## H-passivated Si(111) (one H per top-layer Si) after substitution of F for H at 0.9 nm⁻², recoil ejection of SiF from the surface, SiF group with 3 Si–Si bonds to the solid and its Si at 1.63 Å below the outermost atom, launched as a whole along the outward normal, 1.15 nm² surface cell, T = 0 K
r2SCAN molecular dynamics results
remark: not checked against measurements
estimated residual outward kinetic energy of SiF after escape, for a recoil energy of 8.119 eV: 0.44 eV
estimated residual outward kinetic energy of SiF after escape, for a recoil energy of 9.1 eV: 1.52 eV